DFT results

At the MACE-MPA-0+D3(BJ) (machine-learned potential) level, Sc3AlO6 (Cm) shows an atomic volume of 11 Å³ per atom.

At the MACE-MPA-0 (machine-learned potential) level, AlYSi2O7 (No. 5) shows an atomic volume of 11 Å³ per atom.

According to PET-MAD-S 1.6 (machine-learned potential), TiWCN (Pmm2) has an atomic volume of 10 Å³ per atom.

According to DFT-LDA, HfCaO2S (No. 123) (at a pressure of 3 GPa) has an atomic volume of 16 Å³ per atom.